Formula & System & Method & Remark & Result \\
\hline
amorphous InGaZnO$_4$ (a-InGaZnO$_4$) & Ga atom (bonded to 4 O; 3.04 Å from the defect) at interstitial H (charge +1; as a hydroxyl; nearest metals Ga at 2.5 Å, Zn at 2.5 Å, Zn at 2.5 Å, Zn at 2.6 Å and Ga at 3.0 Å) & r2SCAN & such values missed their lab check; a learned potential made the glass & ⁷¹Ga quadrupole coupling constant (C_Q) 20.5 MHz; electric field gradient asymmetry parameter 0.34 \\
amorphous ternary oxide containing indium and gallium in a mole ratio of 3 to 1 & Ga atom (bonded to 4 O; 2.84 Å from the defect) at an O vacancy holding two H (charge +2; as one H on metal and a hydroxyl; the missing O was bonded to 1 In and 2 Ga; nearest metals In at 1.8 Å, Ga at 1.8 Å, Ga at 2.7 Å, Ga at 2.9 Å and Ga at 3.5 Å) & HSE06 on r2SCAN geometries & such values missed their lab check; a learned potential made the glass & ⁷¹Ga quadrupole coupling constant (C_Q) 12.1 MHz \\
amorphous Ga$_2$O$_3$ (a-Ga$_2$O$_3$) & Ga atom (bonded to 5 O at 1.87 to 1.98 Å) (the higher in coupling of 2 such), non-defective cell, melt-quench realization 4 & r2SCAN & such values missed their lab check; a learned potential made the glass; the sign means little, as η is near 1 & ⁷¹Ga quadrupole coupling constant (C_Q) 15.3 MHz; electric field gradient asymmetry parameter 0.96 \\
amorphous ternary oxide containing gallium and zinc in a mole ratio of 1 to 2 & Ga atom (bonded to 4 O at 1.81 to 1.92 Å) (the lower in coupling of 2 such), non-defective cell, melt-quench realization 1 & LAK on r2SCAN geometries & such values missed their lab check; a learned potential made the glass; the sign means little, as η is near 1 & ⁷¹Ga quadrupole coupling constant (C_Q) -25.3 MHz \\
amorphous ternary oxide containing gallium and zinc in a mole ratio of 5 to 1 & Ga atom (bonded to 4 O at 1.79 to 1.89 Å) (the lower in coupling of 2 such), non-defective cell, melt-quench realization 2 & r2SCAN with semicore states & such values missed their lab check; a learned potential made the glass & ⁷¹Ga quadrupole coupling constant (C_Q) 11.7 MHz \\
amorphous InGaZnO_x (In/Ga/Zn molar ratio 1/3/2) & Ga atom (bonded to 4 O; 3.89 Å from the defect) at an O vacancy (charge +2; the missing O was bonded to 2 Ga and 1 Zn; nearest metals Ga at 2.3 Å, Zn at 2.7 Å, Ga at 3.2 Å, Ga at 3.4 Å and Zn at 3.5 Å) & LAK on r2SCAN geometries & such values missed their lab check; a learned potential made the glass & ⁷¹Ga quadrupole coupling constant (C_Q) -24.6 MHz \\
amorphous ternary oxide containing gallium and zinc in a mole ratio of 2 to 1 & Ga atom (bonded to 4 O and 1 H; to 5 O without the defect; 1.94 Å from the defect) at an O vacancy holding one H (charge -1; as H on metal; the missing O was bonded to 3 Ga; nearest metals Ga at 1.9 Å, Ga at 1.9 Å, Ga at 2.3 Å, Zn at 3.2 Å and Ga at 3.3 Å) & r2SCAN & such values missed their lab check; a learned potential made the glass; metals trap two of the electrons, and in HSE06 such forms are almost never as stable as charge +1 & ⁷¹Ga quadrupole coupling constant (C_Q) 26.9 MHz; electric field gradient asymmetry parameter 0.30 \\
amorphous InGaZnO_x (In/Ga/Zn molar ratio 2/1/1) & Ga atom (bonded to 4 O; 3.76 Å from the defect) at interstitial H (charge -1; as H on metal; nearest metals Zn at 1.5 Å, Ga at 2.1 Å, In at 2.6 Å, In at 3.2 Å and Ga at 3.5 Å) & HSE06 on r2SCAN geometries & such values missed their lab check; a learned potential made the glass; usually not the lowest form at this charge & ⁷¹Ga quadrupole coupling constant (C_Q) 19.7 MHz \\
amorphous ternary oxide containing indium and gallium in a mole ratio of 1 to 1 & Ga atom (bonded to 4 O; 3.64 Å from the defect) at an O vacancy holding one H (charge +1; as H on metal; the missing O was bonded to 1 In and 2 Ga; nearest metals Ga at 1.7 Å, In at 2.2 Å, Ga at 2.8 Å, In at 3.4 Å and Ga at 3.6 Å) & LAK on r2SCAN geometries & such values missed their lab check; a learned potential made the glass; includes a lasting rearrangement of the glass; the sign means little, as η is near 1 & ⁷¹Ga quadrupole coupling constant (C_Q) 22.2 MHz \\
amorphous InGaZnO_x (In/Ga/Zn molar ratio 4/2/3) & Ga atom (bonded to 5 O; 2.76 Å from the defect) at interstitial H (charge +1; as a hydroxyl; nearest metals Ga at 2.4 Å, In at 2.7 Å, Ga at 2.8 Å, In at 2.8 Å and In at 2.8 Å) & LAK on r2SCAN geometries & such values missed their lab check; a learned potential made the glass & ⁷¹Ga quadrupole coupling constant (C_Q) -21.2 MHz \\
amorphous In-Ga-Zn oxide (In:Ga:Zn = 1:1:4) & Ga atom (with a share of the trapped electrons; neighbours O at 1.88, 1.90 and 1.92 Å; nearest metal In at 2.58 Å; 1.55 Å from the defect) at an O vacancy holding one H (charge -1; as H on metal; the missing O was bonded to 1 In and 3 Zn; nearest metals Ga at 1.5 Å, In at 1.8 Å, Zn at 2.5 Å, Zn at 2.6 Å and Zn at 3.3 Å) & LAK on r2SCAN geometries & such values missed their lab check; a learned potential made the glass; metals trap two of the electrons, and in HSE06 such forms are almost never as stable as charge +1 & ⁷¹Ga quadrupole coupling constant (C_Q) -23.8 MHz; electric field gradient asymmetry parameter 0.66 \\
amorphous In-Ga-Zn oxide (In:Ga:Zn = 2:3:1) & Ga atom (bonded to 5 O; 3.41 Å from the defect) at interstitial H (charge -1; as H on metal; nearest metals Ga at 1.8 Å, In at 2.0 Å, Ga at 2.8 Å, Ga at 3.0 Å and Ga at 3.2 Å) & r2SCAN & such values missed their lab check; a learned potential made the glass; usually not the lowest form at this charge & ⁷¹Ga quadrupole coupling constant (C_Q) -11.1 MHz; electric field gradient asymmetry parameter 0.63 \\
amorphous In-Ga-Zn oxide (In:Ga:Zn = 3:1:1) & Ga atom (bonded to 4 O at 1.84 to 1.89 Å), defect-free, quenched sample 3 & r2SCAN & such values missed their lab check; a learned potential made the glass & ⁷¹Ga quadrupole coupling constant (C_Q) 14.1 MHz; electric field gradient asymmetry parameter 0.61 \\
amorphous InGaZnO_x (In/Ga/Zn molar ratio 2/2/1) & Ga atom (bonded to 4 O at 1.83 to 1.92 Å), non-defective cell, melt-quench realization 3 & r2SCAN & such values missed their lab check; a learned potential made the glass & ⁷¹Ga quadrupole coupling constant (C_Q) 22.8 MHz; electric field gradient asymmetry parameter 0.53 \\
amorphous In-Ga oxide (In:Ga = 1:5) & Ga atom (bonded to 4 O; 3.86 Å from the defect) at an O vacancy holding one H (charge -1; as H on metal; the missing O was bonded to 3 Ga; nearest metals Ga at 1.6 Å, In at 1.8 Å, Ga at 2.1 Å, Ga at 3.1 Å and Ga at 3.4 Å) & LAK on r2SCAN geometries & such values missed their lab check; a learned potential made the glass; metals trap two of the electrons, and in HSE06 such forms are almost never as stable as charge +1 & ⁷¹Ga quadrupole coupling constant (C_Q) 6.9 MHz \\
amorphous InGaZnO_x (In/Ga/Zn molar ratio 1/2/1) & Ga atom (neighbours O at 1.83, 1.87 and 1.90 Å; H at 1.55 Å; nearest metal Ga at 3.16 Å; 1.55 Å from the defect) at an O vacancy holding two H (charge 0; as two H on metals; the missing O was bonded to 1 In, 2 Ga and 1 Zn; nearest metals Ga at 1.8 Å, Ga at 2.1 Å, In at 2.1 Å, Zn at 2.6 Å and Zn at 3.6 Å) & r2SCAN & such values missed their lab check; a learned potential made the glass & ⁷¹Ga quadrupole coupling constant (C_Q) -21.8 MHz; electric field gradient asymmetry parameter 0.20 \\